Formula & Symmetry & Case & Theory & Result \\
\hline
LiSnF₃ & R3m, No. 160 & - & HSE06 hybrid DFT & calculated band gap 4.9 eV \\
LiReN2 & P63/mmc & temperature: 300 & r2SCAN meta-GGA & lattice thermal conductivity in its best direction at 300 K by the Boltzmann equation in r2SCAN 76.46 W/(m K); lattice thermal conductivity in r2SCAN at 300 K in the worst direction 11.96 W/(m K); ratio of the lattice thermal conductivity in r2SCAN at 300 K in the best direction to that in the worst 6.4; mean lattice thermal conductivity with one isotope of each element at 300 K by the Boltzmann equation in r2SCAN 57.30 W/(m K); mean width of the phonons, as a share of their frequency, in r2SCAN at 300 K 1.2 %; share of the heat-carrying phonons' scattering that is by four-phonon collisions at 300 K by the Boltzmann equation in r2SCAN 7 % \\
ZnInGaS4 & I-4 & temperature: 300, doping: 19 & r2SCAN's bands with HSE06's correction to the gap (without spin-orbit coupling) & calculated band gap of the bands used, negative for an overlap 3.06 eV \\
SrSb₂O₂(CO₃)₂ & Ccc2, No. 37 & - & r2SCAN meta-GGA & energy of formation -1.8 eV per atom \\
LaTe₂O₅Cl & Amm2, No. 38 & - & r2SCAN meta-GGA & electronic permittivity by r2SCAN 4.54 \\
C11b Ti₂Pd & - & - & anisotropic Eliashberg theory in PBEsol & superconducting temperature by anisotropic Eliashberg theory 0.0 K \\
HgNbS2 & P-6m2 & - & r2SCAN+rVV10, from the optical spectrum & plasma energy of the free electrons 3.77 eV \\
CoSeI & Pmmn, No. 59 & - & r2SCAN+rVV10 & energy of formation -0.2 eV per atom \\